Calculated properties

lead zirconium oxide (Pbam, No. 55), Ti incorporated on the Zr sublattice (Ti$_{Zr}$)
functional: DFT-r2SCAN
remark: this charge state isn't settled
shortest Ti–O bond length, q = +2: 1.84 Å
Ti dopant offset from the lattice site at q = +2: 0.19 Å
shortest Ti–O bond length, q = 0: 1.88 Å
Ti dopant offset from the lattice site at q = 0: 0.08 Å
shortest Ti–O bond length, q = -1: 1.96 Å
Ti dopant offset from the lattice site at q = -1: 0.04 Å

(0001)-oriented α-Al$_2$O$_3$ with its surface hydroxylated to 15.3 bridging OH per nm², surface O atom (bonded to H and Al, and to Ti of the adsorbate; donating 2 H bonds to O; 0.2 Å above the adsorbate-free surface's top heavy atom) beside intact adsorbed TiF4, coverage 0.73 per nm²
functional: r2SCAN+rVV10
r(O-H): 1.00 Å
r(O-Al): 1.94 Å
O–Ti bond length to the adsorbate: 1.96 Å
shortest donated H···O hydrogen-bond length: 1.81 Å

reaction TiCpCl3* + Si* → TiCpCl2* + SiCl* on Si-terminated C49-TiSi2(021) (axes a < c < b)
functional: optB88-vdW//rev-vdW-DF2
remark: the same calculation in rev-vdW-DF2 missed its lab check; a lower path, on which other bonds change too, may exist; the barrier may be too low, as DFT didn't follow the whole path
E$_{TS}$ − E$_{IS}$, with the reactants adsorbed separately as the initial state: 0.33 eV

gas-phase dissociative ionization e⁻ + Mo(NtBu)2H2 → Mo(NtBu)2H⁺ + H + 2 e⁻
functional: ωB97M-V//ωB97X-D3(BJ)
remark: not checked against measurements
thermochemical threshold at 0 K: 9.68 eV

low-density amorphous InGaZnO$_4$ (4.75 g/cm³), O atom (bonded to 2 Ga and 1 Zn; 3.84 Å from the defect) at interstitial H (charge +1; as a hydroxyl; nearest metals Zn at 2.6 Å, Zn at 2.6 Å and In at 3.1 Å)
functional: LAK on r2SCAN geometries
remark: such values missed their lab check; a learned potential made the glass
¹⁷O quadrupole coupling constant (C_Q): 4.42 MHz

Al(acac)(CH3)2 adsorbed on Al-terminated RuAl(100), acac: acetylacetonate
functional: rev-vdW-DF2
adsorption zero-point energy difference, adsorbed minus free state: -0.02 eV
sum of net atomic Bader charges over the adsorbate: -1.83 e
Δφ on adsorption at 1.61 nm² per adsorbate: 0.15 eV
highest harmonic vibrational frequency of the adsorbate: 3050 1/cm

Mg on Ti's site in amorphous Ti42Si8N50, mean over sites
functional: DFT-r2SCAN
remark: not checked against measurements; a learned potential made the glass
substitution energy relative to bulk Mg and bulk Ti: 1.11 eV

Sn–Bi pair (neutral atoms, isolated), lowest electronic state found
functional: scalar-relativistic r2SCAN
E(next) − E(lowest) for the electron configurations found at R = 0.4 Å: 0.69 eV
E(next) − E(lowest) for the electron configurations found at R = 0.45 Å: 0.73 eV
E(next) − E(lowest) for the electron configurations found at R = 0.5 Å: 0.24 eV
E(next) − E(lowest) for the electron configurations found at R = 0.6 Å: 0.02 eV
E(next) − E(lowest) for the electron configurations found at R = 0.7 Å: 0.44 eV
E(next) − E(lowest) for the electron configurations found at R = 0.8 Å: 0.17 eV

SbCl$_2$(NCO) → SbCl(NCO) + Cl (gas phase)
functional: B2GP-PLYP-D3(BJ)//ωB97X-D3(BJ)
remark: not checked against measurements
bond dissociation energy D_0: 3.35 eV

interstitial H near the interfaces of SiO$_2$ on 4H-SiC(0001) and (000-1), 2.0 Å into the amorphous SiO2 from interface 2, the C face, (000-1), of 4H-SiC against SiO2, bonded to 1 O at charge +1, bonded to 1 C at charge -1
functional: TASK
remark: one site in one model; a metastable level in HSE06; the H stays a proton, with its electrons on the stack's own atoms; the same calculation in HSE06 missed its lab check
E$_t$ − E$_v$ (+1/0), 4H-SiC: 0.69 eV

reaction Ru(Me-amd)2(CO)2* → Ru(Me-amd)2(CO)* + CO* on Ru(0001) precovered with 5.0 H per nm², 1.59 nm² cell, Me-amd: N,N'-dimethylacetamidinate
functional: harmonic transition-state theory on rev-vdW-DF2
remark: this method missed its lab check on clean surfaces' barriers; the search may have missed a lower arrangement of the layer; may be too fast, as any rise to the separated fragments isn't counted
log10(k$_f$/s⁻¹) at 200 °C: 5.7
log10(k$_f$/s⁻¹) at 300 °C: 6.9
log10(k$_f$/s⁻¹) at 400 °C: 7.7
log10 of the reactive sticking coefficient at 300 °C, neglecting site blocking by the layer: 0.0

gas-phase reaction CH3C(O)OH + cyclo[OSiH2OSiH2OSiH2] → CH3C(O)OSiH2OSiH2OSiH2OH, second reactant: a molecular model of a siloxane ring of three Si; surface modeled: silica
functional: ωB97X-D3(BJ)
Hirshfeld charge q(Si) at the product's reaction site: 0.49 e